[HSE06 on r²SCAN+rVV10 geometries] slab model of the monoclinic HfO2 (011) surface (P21/c, free-standing, 8 cation layers), biaxial strain ε = +1.5%, bare surfaces (remark: this method missed its lab check; the k-mesh can miss a band edge): ionisation energy from the bulk band edge (mean of both faces) = 6.91 eV
[one-shot HSE06 on r²SCAN+rVV10 orbitals and geometries] slab model of the monoclinic Hf0.5Zr0.5O2 (010) surface (P21/c, free-standing, 6 cation layers), 2 H2O adsorbed on each side of the slab per 27 Å² cell, alternating Hf and Zr cation planes (remark: not checked against measurements; sensitive to the arrangement of H; the k-mesh can miss a band edge): energy from the valence band maximum to the vacuum level (average of both surfaces) = 6.82 eV, electron affinity χ (two-surface average) = 1.23 eV, calculated bandgap (counting any surface states) = 5.59 eV
[HSE06 on r²SCAN+rVV10 geometries] freestanding ZrO2 membrane with (101) faces and 8 cation layers, derived from the polar oIII polymorph (Pca2_1), polar axis c, with 1 × (O²⁻ added on the positive face and O²⁻ taken off on the negative face) per 37 Å² cell (remark: this method missed its lab check; the k-mesh can miss a band edge): ionization energy (IE) from the bulk VBM at the face with positive polarization charge = 7.44 eV, bulk-based ionization potential (IP) of the negative polar face = 6.10 eV